crystal; symmetry; system; functional; result
Ru₂Si; Pnma, #62; Si 2p core level, reference: silicon, in space group 227; r²SCAN; "core-level binding energy referenced to the Fermi level 99.08 eV; binding energy shift ΔEB 0.29 eV; initial-state contribution to the core-level shift 0.41 eV; final-state part of the XPS binding energy shift -0.12 eV"
post-perovskite calcium iridate; -; O 1s core level, reference: IrO2, in space group 136; r²SCAN; "core-level binding energy referenced to the Fermi level 529.22 eV; binding energy shift ΔEB -0.78 eV; initial-state contribution to the core-level shift -1.04 eV; final-state part of the XPS binding energy shift 0.27 eV"
Cu₂TiTe₃; C2/m, #12; Te 3d core level, reference: NiTe2, in space group 164; r²SCAN; "core-level binding energy referenced to the Fermi level 572.71 eV; binding energy shift ΔEB 0.09 eV; initial-state contribution to the core-level shift -0.58 eV; final-state part of the XPS binding energy shift 0.67 eV"
BaPtSi; P2₁3, #198; Pt 4f core level, reference: platinum, in space group 225; r²SCAN; "core-level binding energy referenced to the Fermi level 72.05 eV; binding energy shift ΔEB 0.98 eV; initial-state contribution to the core-level shift 0.10 eV; final-state part of the XPS binding energy shift 0.88 eV"
Ti2GeSi3; Pmmn; Si 2p core level, reference: silicon, in space group 227; r²SCAN; "core-level binding energy referenced to the Fermi level 99.24 eV; binding energy shift ΔEB 0.45 eV; initial-state contribution to the core-level shift 0.83 eV; final-state part of the XPS binding energy shift -0.38 eV"
MnFeAl₁₂; Amm2, #38; Al 2p core level, reference: aluminium, in space group 225; r²SCAN; "core-level binding energy referenced to the Fermi level 72.55 eV; binding energy shift ΔEB -0.15 eV; initial-state contribution to the core-level shift -0.32 eV; final-state part of the XPS binding energy shift 0.17 eV"
MoAl₅; P6₃22, #182; Mo 3d5/2 core level; HSE; core-level binding energy referenced to the Fermi level 226.14 eV
C14 NbCo₂; P6₃/mmc, #194; Co 2p core level, reference: CoTe2, in space group 164; r²SCAN; "core-level binding energy referenced to the Fermi level 778.42 eV; binding energy shift ΔEB 0.36 eV; initial-state contribution to the core-level shift 0.97 eV; final-state part of the XPS binding energy shift -0.61 eV"
C14 TiZn₂; P6₃/mmc, #194; Zn 2p core level, reference: zinc, in space group 194; r²SCAN; "core-level binding energy referenced to the Fermi level 1021.40 eV; binding energy shift ΔEB -0.40 eV; initial-state contribution to the core-level shift -0.16 eV; final-state part of the XPS binding energy shift -0.24 eV"
MoPt₂; Immm, #71; Mo 3d core level, reference: molybdenum, in space group 229; r²SCAN; "core-level binding energy referenced to the Fermi level 228.15 eV; binding energy shift ΔEB 0.25 eV; initial-state contribution to the core-level shift 0.58 eV; final-state part of the XPS binding energy shift -0.32 eV"
Cu₃Si (tricopper silicide); Pmm2, #25; Cu 2p core level, reference: copper, in space group 225; r²SCAN; "core-level binding energy referenced to the Fermi level 933.35 eV; binding energy shift ΔEB 0.65 eV; initial-state contribution to the core-level shift 0.68 eV; final-state part of the XPS binding energy shift -0.03 eV"
V₅Mo₄Al; P4/mmm, #123; V 2p core level, reference: vanadium, in space group 229; r²SCAN; "core-level binding energy referenced to the Fermi level 512.37 eV; binding energy shift ΔEB 0.27 eV; initial-state contribution to the core-level shift 0.26 eV; final-state part of the XPS binding energy shift 0.01 eV"
ScMn₂Ga₅; I4/mmm, #139; Mn 2p core level, reference: ferromagnetic MnP, in space group 62; r²SCAN; "core-level binding energy referenced to the Fermi level 638.41 eV; binding energy shift ΔEB -0.29 eV; initial-state contribution to the core-level shift -0.61 eV; final-state part of the XPS binding energy shift 0.32 eV"
Ti₇NbN₈; Fm3̄m, #225; Nb 3d5/2 core level; HSE; core-level binding energy referenced to the Fermi level 202.92 eV
Ag₂SnSe₃; Imm2, #44; Se 3d core level, reference: 2H-NbSe2, in space group 194; r²SCAN; "core-level binding energy referenced to the Fermi level 54.09 eV; binding energy shift ΔEB 0.99 eV; initial-state contribution to the core-level shift 0.71 eV; final-state part of the XPS binding energy shift 0.28 eV"
PtTe; R3̄m, #166; Pt 4f7/2 core level; HSE; core-level binding energy referenced to the Fermi level 70.54 eV